(010)-oriented Rh₅V surface (space group No. 65), 5.6 Å slab by r2SCAN+SOC => workfunction 4.73 eV
Ca₄In₃ (space group No. 148) by PBEsol => density of states N(E) averaged over approximately E_F ± 0.4 eV 0.540 states/eV per atom, arithmetic mean of the Voigt and Reuss shear moduli 21.00 GPa, modulus of elasticity (Hill average) 52.53 GPa, C11 70.20 GPa, C12 21.70 GPa, C13 13.98 GPa
AgCr₂S₄ (space group No. 141), Hg substitutional on Ag (HgAg), 1 out of 4 by r2SCAN => density of states N(E) averaged over approximately E_F ± 0.4 eV 0.352 states/eV per atom, near-E_F spin polarization 64.21 %, total spin magnetic moment of the cell 21.29 μB, max. atomic spin moment m_s 2.866 μB
(100)-oriented AuBaNiSn₂ surface (space group No. 129), 7.0 Å slab by HSE06 => workfunction 3.51 eV